| Compound | Symmetry | Functional | ΔE(VB1–VB2) [eV] |
|---|---|---|---|
| MgSe | Pm-3n | r²SCAN+rVV10 | 0.00 |
| Cs3KAu2Bi2 | Pm | r²SCAN+rVV10 | 0.49 |
| C11H7NO2 | P-1 | r²SCAN+rVV10 | 0.14 |
| P1 Rb1 Se4 Sr1 | P21/m | r²SCAN+rVV10 | 0.12 |
| K3 Nb1 Se4 | Pnma | r²SCAN+rVV10 | 0.09 |
| C10H24Br3HgN | P-1 | r²SCAN+rVV10 | 0.11 |
| Cu2WTe4 | P-42m | r²SCAN+rVV10 | 0.04 |
| K2 O12 Pb1 Te3 | R-3m | r²SCAN | 0.00 |
| Rb12O5F2 | C2/m | r²SCAN+rVV10 | 0.01 |
| Fr2Be3S4 | Ibam | r²SCAN | 0.00 |
| Li2 P2 Se6 | C2/m | r²SCAN | 0.24 |
| Fr3LaBi2O6 | P-3m1 | r²SCAN+rVV10 | 0.14 |